| Formula | Space group | Theory | Remark | E_onset (direct absorption, α = 1/μm) [eV] | Calculated absorption onset energy minus bandgap [eV] | E_onset (direct absorption, α = 10/μm) [eV] | Direct-transition absorption coefficient α(589 nm) [per μm] | Photovoltaic efficiency limit of a 0.5 μm film from direct optical transitions [%] |
|---|---|---|---|---|---|---|---|---|
| PbZnO2 | Pmn21 | r2SCAN+rVV10 shifted to the HSE06 gap | - | 3.54 | 0.04 | 3.82 | 0.00 | 1.1 |
| NpBaNaBr₆ | P-31c, #163 | r2SCAN+rVV10 shifted to the HSE06 gap | - | 4.90 | 1.14 | 5.06 | 0.00 | 0.0 |
| Ba3CaSb2O9 | P-3m1 | r2SCAN shifted to the HSE06 gap | - | 3.42 | 0.65 | 4.72 | 0.00 | 1.5 |
| Tb₄Si₂O₇S₃ | I4₁/amd, #141 | r2SCAN shifted to the HSE06 gap | 4f levels left out | 3.93 | 0.33 | 4.41 | 0.00 | 0.1 |
| BaSrSiO4 | P212121 | r2SCAN shifted to the HSE06 gap | - | 6.89 | 0.26 | 7.28 | 0.00 | 0.0 |
| TlNaCl₄ | I4₁/a, #88 | r2SCAN+rVV10 shifted to the HSE06 gap | - | 3.36 | 0.02 | 3.82 | 0.00 | 1.9 |
| NiCeNaF₆ | P-31c, #163 | r2SCAN+U shifted to the HSE06 gap | - | 6.22 | 1.82 | 6.71 | 0.00 | 0.0 |
| NiKRb₂F₆ | I4/mmm, #139 | r2SCAN+U shifted to the HSE06 gap | - | 3.11 | 0.14 | 4.86 | 0.00 | 1.4 |
| Li4TlBr5 | P3m1 | r2SCAN+rVV10 shifted to the HSE06 gap | - | 3.71 | 0.50 | 4.80 | 0.00 | 0.6 |
| double perovskite Ti₂MnCaO₆ | P4₂mc, #105 | r2SCAN+U shifted to the HSE06 gap | - | 3.01 | 0.45 | 3.85 | 0.00 | 3.8 |
| C12H8Br2N4Ni | P-1 | r2SCAN+rVV10 shifted to the HSE06 gap | - | 3.75 | 0.87 | 4.29 | 0.00 | 0.8 |
| Zn₃MgO₄ | Cm, #8 | r2SCAN shifted to the HSE06 gap | - | 3.11 | 0.03 | 3.85 | 0.00 | 3.4 |
| TbOI | P4/nmm, #129 | r2SCAN+rVV10 shifted to the HSE06 gap | 4f levels left out | 5.16 | 0.66 | 5.33 | 0.00 | 0.0 |
| AlAcSr₂O₅ | I4/mcm, #140 | r2SCAN shifted to the HSE06 gap | - | 6.11 | 0.38 | 6.71 | 0.00 | 0.0 |
| TcTlNaF₆ | P-31c, #163 | r2SCAN shifted to the HSE06 gap | - | 4.32 | 0.02 | 5.78 | 0.00 | 0.0 |
| InMnCsCl₄ | P2₁/m, #11 | r2SCAN+U+rVV10 shifted to the HSE06 gap | - | 3.61 | 0.01 | 3.71 | 0.00 | 0.9 |